{"compound": "EuLiP", "space_group": "P63/mmc", "method": "HSE", "remark": "doubtful: it includes the strain energy of another functional's geometry", "ΔEf [eV atom⁻¹]": -1.08}
{"compound": "Pd5Zn", "space_group": "P4/mmm", "method": "PET-OMAD-S (machine-learned potential)", "G_VRH [GPa]": 50.12, "polycrystalline Young's modulus (Hill) [GPa]": 137.8, "C11 [GPa]": 250.2, "C12 [GPa]": 122.6, "C13 [GPa]": 171.1, "C33 [GPa]": 216.2}
{"compound": "Rh8Mo", "space_group": "I4/mmm", "method": "PET-OMAD-S (machine-learned potential)", "G_VRH [GPa]": 168.9, "polycrystalline Young's modulus (Hill) [GPa]": 421.1, "C11 [GPa]": 519.7, "C12 [GPa]": 118.4, "C13 [GPa]": 192.3, "C33 [GPa]": 443.3}
{"compound": "NiIrFeNb", "space_group": "Pmmm", "system": "-4.5% biaxial strain parallel to (001)", "method": "PET-OMat-S (machine-learned potential)", "strain-induced change in total energy [meV atom⁻¹]": 50.40, "average in-plane stress (σxx + σyy)/2 (tensile > 0) [GPa]": -15.68}
{"compound": "GaAlCr4", "space_group": "P4/nmm", "method": "r2SCAN+rVV10", "remark": "doubtful: the cells may be in different spin or electronic states, so their differences needn't come from the stated change", "N(E) within ~0.4 eV of EF [states/eV per atom]": 0.714}
{"compound": "YAgS2O8", "space_group": "C2/m", "system": "same cell size and shape as AgInS2O8", "method": "r2SCAN0", "theoretical Eg (direct) [eV]": 6.692, "median optical transition energy E_med [eV]": 14.78}
{"compound": "rock-salt PbTe", "space_group": "Fm-3m", "method": "PET-MAD-S 1.6 (machine-learned potential)", "G_VRH [GPa]": 19.99, "polycrystalline Young's modulus (Hill) [GPa]": 51.13, "total energy with respect to the NiAs structure type [meV atom⁻¹]": -32.32, "Poisson's ratio νH in the Hill approximation": 0.279, "longitudinal wave velocity of the polycrystalline aggregate [km/s]": 2.870, "transverse sound velocity vt of the polycrystalline aggregate [km/s]": 1.589, "lab value": "shear modulus = 22.6 GPa, Young's modulus = 58 GPa, Poisson's ratio = 0.26, longitudinal speed of sound = 2910 m/s (rock-salt, ultrasonic), transverse speed of sound = 1610 m/s (rock-salt, ultrasonic)"}
{"compound": "Pt2B", "space_group": "Pnnm", "system": "at 4 GPa", "method": "GGA-PBEsol", "volume per atom [Å³ per atom]": 12.7}
{"compound": "Y2AsSb", "space_group": "P3m1", "system": "at p = 6 GPa", "method": "HSE", "theoretical band gap Eg [eV]": 0.00}
{"compound": "C4H16B5NO11", "space_group": "P1", "method": "HSE06+D3", "conduction-band effective mass [m0]": 0.72}
{"compound": "Al2In3Sb5", "space_group": "C2/m", "method": "PET-OMat-S (machine-learned potential)", "ΔEf [eV atom⁻¹]": 0.05}
{"compound": "Pd5Re", "space_group": "Cmmm", "method": "optB88-vdW", "N(E) within ~0.2 eV of EF [states/eV per atom]": 0.943}
{"compound": "PbLi2F6", "space_group": "P-31m", "method": "GGA-PBEsol", "B0 [GPa]": 59}
{"compound": "NaNiTl2F6", "space_group": "I4/mmm", "method": "SevenNet-0 (machine-learned potential)", "remark": "doubtful; without LO-TO splitting", "highest Γ-point phonon frequency [cm⁻¹]": 414}
{"compound": "CoFeTaTi", "space_group": "F-43m", "method": "BLYP", "remark": "doubtful: it includes the strain energy of another functional's geometry", "ΔEf [eV atom⁻¹]": -0.26}
{"compound": "Co6NbTa", "space_group": "Pmm2", "method": "r²SCAN", "ΔEf [eV atom⁻¹]": -0.05}